rev-vdW-DF2 predicts that GaInY4N6 in P2/m has a computed Eg of 1.07 eV.
PBEsol predicts that SnMn3Ge2 in P6/mmm has a lowest Γ-point phonon frequency excluding acoustic modes (imaginary reported as negative) of 96.46 cm⁻¹.
PBEsol predicts that Cu4Ni2Y in I4/mmm has a V/N of 13.1 Å³ per atom.
r2SCAN predicts that Ga2MgSe4 in P-42m (remark: without LO-TO splitting) has a maximum zone-center phonon frequency (no LO-TO splitting) of 300 cm⁻¹.
r2SCAN predicts that In2CdSiO6 in R3 (+1.5% biaxial strain in the (0001) plane) has a V/N of 11.6 Å³ per atom.
PBEsol predicts that V2SnSrO8 in P-3m1 (-3% biaxial strain in the (11-20) plane) has an elastic strain energy of 10.21 meV per atom and a mean in-plane stress σ∥ (positive = tensile) of -3.583 GPa.
r2SCAN predicts that In3MgBa2 in Cm (-1.5% biaxial strain in the (001) plane) has a computed Eg of 0.00 eV.
r2SCAN gives BaYTe2F in P4/mmm a lowest Γ-point phonon frequency excluding acoustic modes (imaginary reported as negative) of 38.81 cm⁻¹, a direction-averaged lattice contribution to the thermal conductivity at 300 K of 3.488 W m-1 K-1, a 300 K lattice thermal conductivity (LTC) transverse to the c axis of 2.454 W m-1 K-1, a κL,c(300 K) of 5.556 W m-1 K-1 and an average κL at 300 K (isotopically pure) of 3.502 W m-1 K-1.